DFT results

[r2SCAN+rVV10] In₀.₉₅Ga₀.₀₅O₁.₅ glass (remark: a learned potential made the glass): c_v (harmonic, 500 K) = 0.417 J/g·K, c_v (harmonic, 600 K) = 0.428 J/g·K
[DFT-r2SCAN] B₃₁Nb₁₂W₅₇ glass (remark: a learned potential made the glass): c_v (harmonic, 100 K) = 0.102 J/g·K, c_v (harmonic, 150 K) = 0.132 J/g·K, c_v (harmonic, 200 K) = 0.152 J/g·K, c_v (harmonic, 250 K) = 0.165 J/g·K, c_v (harmonic, 300 K) = 0.175 J/g·K, c_v (harmonic, 400 K) = 0.187 J/g·K
[r2SCAN+rVV10] As₁₇Ge₅₀S₉Se₂₄ glass (remark: a learned potential made the glass): c_v (harmonic, 500 K) = 0.344 J/g·K, c_v (harmonic, 600 K) = 0.346 J/g·K
[r2SCAN+rVV10] La₀.₄₇Hf₀.₃Al₀.₂₃O₁.₆₅ glass (remark: a learned potential made the glass): c_v (harmonic, 100 K) = 0.154 J/g·K, c_v (harmonic, 150 K) = 0.222 J/g·K, c_v (harmonic, 200 K) = 0.274 J/g·K, c_v (harmonic, 250 K) = 0.311 J/g·K, c_v (harmonic, 300 K) = 0.339 J/g·K, c_v (harmonic, 400 K) = 0.373 J/g·K
[DFT-r2SCAN] Al₂₂W₄₉Zn₂₉ glass (remark: a learned potential made the glass; some cells are partly ordered): c_v (harmonic, 500 K) = 0.211 J/g·K, c_v (harmonic, 600 K) = 0.213 J/g·K
[r2SCAN+rVV10] amorphous Al47Hf39Si14 oxide (remark: a learned potential made the glass): c_v (harmonic, 500 K) = 0.512 J/g·K, c_v (harmonic, 600 K) = 0.536 J/g·K
[DFT-r2SCAN] B₂₂Ni₅₀Ti₂₈ glass (remark: a learned potential made the glass): c_v (harmonic, 500 K) = 0.519 J/g·K, c_v (harmonic, 600 K) = 0.528 J/g·K
[r2SCAN+rVV10] Sn₀.₃₄Ga₀.₃₃In₀.₃₃O₁.₆₇ glass (remark: a learned potential made the glass): c_v (harmonic, 100 K) = 0.169 J/g·K, c_v (harmonic, 150 K) = 0.250 J/g·K, c_v (harmonic, 200 K) = 0.313 J/g·K, c_v (harmonic, 250 K) = 0.361 J/g·K, c_v (harmonic, 300 K) = 0.396 J/g·K, c_v (harmonic, 400 K) = 0.440 J/g·K